* a-InGaZnO4 (low density, 4.75 g/cc), In atom (neighbours O at 2.07, 2.07, 2.12, 2.20 and 2.26 Å; nearest metal Zn at 2.78 Å; 2.59 Å from the defect) at an O vacancy (charge +1; the missing O was bonded to 2 In, 1 Ga and 1 Zn; nearest metals Ga at 2.1 Å, In at 2.1 Å, Zn at 2.6 Å, In at 2.6 Å and Zn at 3.5 Å): HSE06 on r²SCAN geometries (remark: a learned potential made the glass; this form is never the stable one in HSE06) site-projected s spin magnetisation (PAW sphere) 0.003 electrons, p spin population ρp inside the atom's PAW sphere 0.001 electrons, l = 2 spin population in the atom's PAW augmentation sphere 0.001 electrons
* amorphous InGaO_x (In/Ga = 1/5), H atom (neighbours Ga at 1.65 Å (which has 4 O), Ga at 2.05 Å (5 O); nearest O at 2.52 and 2.62 Å) at an O vacancy holding one H (charge 0; as H on metal; the missing O was bonded to 3 Ga; nearest metals Ga at 1.8 Å, Ga at 2.0 Å, Ga at 2.7 Å, Ga at 3.1 Å and Ga at 3.4 Å): HSE06 on r²SCAN geometries (remark: a learned potential made the glass; this form is never the stable one in HSE06) site-projected s spin magnetisation (PAW sphere) 0.001 electrons